Calculated properties

We ran r2SCAN+rVV10 on rhombohedral Y8P3Te3Se in R-3m, rhombohedral and found that its R at λ = 450 nm is 28 %, its R at λ = 550 nm is 25 %, its R at λ = 633 nm is 28 % and its R at λ = 650 nm is 29 %.
We ran r2SCAN meta-GGA on tetragonal Sc4Ir5In in P4/mmm, tetragonal and found that its volume is 16.6 Å³/atom.
When tetragonal MgHfCuIn in P4mm, tetragonal is calculated with r2SCAN meta-GGA, the total spin magnetic moment with spin-orbit coupling is 0.26 μB per formula unit.
We ran r2SCAN meta-GGA on half-Heusler ScNiBi and found that its mean Bader atomic volume of scandium is 11.8 Å^3, its mean Bader atomic volume of nickel is 17.6 Å^3 and its mean Bader atomic volume of bismuth is 30.5 Å^3.
We ran r2SCAN meta-GGA on tetragonal TiNbSn4 in I4/mcm, tetragonal and found that its wavelength of the reflectance dip is 400 nm and its dip reflectance is 47 %.
When orthorhombic C5H13NO in P2_12_12_1, orthorhombic is calculated with r2SCAN+rVV10, the nearest-neighbour H–O distance is 1.01 Å, the nearest-neighbour H–N distance is 1.02 Å and the nearest-neighbour C–H distance is 1.09 Å.
We ran r2SCAN meta-GGA on tetragonal Fe9ZnSi2 in I4/mmm, tetragonal and found that its resistivity–mean free path product along the worst axis is 11.1 ×10⁻¹⁶ Ω m² and its current spin polarization is 75 %.
When monoclinic Cs2WBrF6 in C2/m, monoclinic is calculated with r2SCAN+U shifted to the HSE06 gap, the n(589 nm) at 37° from the a axis is 1.66, the refractive index n_b at 589 nm is 1.68 and the refractive index at 589 nm at 14° to the c axis is 1.70.